Simulation summary

B2 TiCo (110), d<sub>slab</sub> = 8.4 Å
functional: PBE
work function: 4.1 eV